First-principles data

| formula | system | method | remark | effective coordination number averaged over La sites | average bond length around lanthanum [Å] | avg. La partial charge (Bader) [e] | minimum La–La separation [Å] | nearest oxygen vacancy–lanthanum distance [Å] | average change in bond vectors far from the dopants [Å] |
|---|---|---|---|---|---|---|---|---|---|
| free-standing (001) slab of antipolar orthorhombic (Pbca) HfO2 with 6 cation layers | indices referred to a 10.0 × 5.2 × 5.0 Å cell, clean surfaces, 2 La substituting for Hf and 1 O vacancy per 52 Å² surface cell, dopants in the second cation layer from the surface | r²SCAN+rVV10 | not checked against measurements; includes a lasting rearrangement of the host | 6.3 | 2.466 | 2.17 | 4.17 | 1.91 | 0.05 |